Simulation summary

Formula, Symmetry, Functional, Remark, Alloy formation enthalpy from the P4mm parent compounds HfZrMoNi and HfZrVNi [meV per atom]
Ni2MoVZr2Hf2, "I4mm, tetragonal", LDA, doubtful: it includes the strain energy of another functional's geometry, 3.192